DFT results

Ga on As's site next to Te on As's site in zinc-blende GaAs (space group F-43m) (charge 0, spin 1/2, about Cs symmetry, nucleus: Ga with 1 Ga at 2.39 Å, 2 As at 2.44 Å and 1 Te at 2.77 Å, 2.39 Å from the atom with the most spin) was studied in r²SCAN on HSE06 geometries (remark: the isotropic part lacks core polarization; in a test radical the isotropic part was over 25% off the all-electron value), where its isotropic ⁶⁹Ga hyperfine coupling a equals 216 MHz and its axial ⁶⁹Ga hyperfine coupling b (A∥ = a + 2b) equals 13.5 MHz.
Substitutional zinc on the gallium site paired with an oxygen vacancy (Zn_{Ga}–V_{O}) in monoclinic gallium oxide (charge 0, spin 1/2, on the O site with 3 Ga at a mean 1.91 Å and the Ga site with 6 O at a mean 2.00 Å, about C1 symmetry, nucleus: Ga with 5 O at 1.91 to 1.98 Å, 3.51 Å from the atom with the most spin) was studied in HSE06 (remark: this charge is never the stable one; the isotropic part lacks core polarization), where its isotropic ⁶⁹Ga hyperfine coupling a equals 81.3 MHz and its axial ⁶⁹Ga hyperfine coupling b (A∥ = a + 2b) equals 6.92 MHz.
Substitutional lithium on the gallium site paired with interstitial hydrogen (Li_{Ga}–H_{i}) in gallium nitride (charge 0, spin 1/2, about Cs symmetry, nucleus: Ga with 4 N at 1.94 to 1.95 Å, 3.53 Å from the atom with the most spin) was studied in r²SCAN on HSE06 geometries (remark: the isotropic part lacks core polarization; in a test radical the isotropic part was over 25% off the all-electron value), where its isotropic ⁶⁹Ga hyperfine coupling a equals -17.6 MHz and its axial ⁶⁹Ga hyperfine coupling b (A∥ = a + 2b) equals 0.54 MHz.
Within r²SCAN on HSE06 geometries, substitutional platinum on the gallium site (Pt_{Ga}) in gallium phosphide (charge +1, spin 1, about Cs symmetry, nucleus: Ga with 4 P at 2.35 to 2.38 Å, 3.86 Å from the atom with the most spin, mean of 2 alike) (remark: the ground state is unsure; rough, as it's sensitive to the k-mesh; the isotropic part lacks core polarization; in a test radical the isotropic part was over 25% off the all-electron value) is found to have an isotropic ⁶⁹Ga hyperfine coupling a of 32.6 MHz and an axial ⁶⁹Ga hyperfine coupling b (A∥ = a + 2b) of 3.71 MHz.